First-principles data

cubic MnPt<sub>6</sub>Cu [Fm-3m, cubic] was studied in r2SCAN, where its J<sub>s</sub> equals 0.00 T and its magnitude of the spin polarization at the Fermi level equals 0.00 %.

Within r2SCAN, YCoSn [Pnma] is found to have a J<sub>s</sub> of 0.00 T, a magnitude of the spin polarization at the Fermi level of 0.00 % and a magnetic energy difference ΔE = E<sub>other</sub> − E<sub>FM</sub> (lowest-energy other order) of -55 meV per magnetic atom.